MgNiBr4 in R-3m, #166 by r²SCAN+U+rVV10 => electron effective mass 3.20 m_0
Ca2Ni3PdSn4 in P-4m2, #115 by DFT-r2SCAN => Fermi-level DOS projected onto Ca 3d orbitals (per eV per Ca atom) 0.36, Fermi-level DOS projected onto Ni 3d orbitals (per eV per Ni atom) 0.54, Fermi-level DOS projected onto Pd 4d orbitals (per eV per Pd atom) 0.27, Fermi-level DOS projected onto Sn 5s orbitals (per eV per Sn atom) 0.037, Fermi-level DOS projected onto Sn 5p orbitals (per eV per Sn atom) 0.45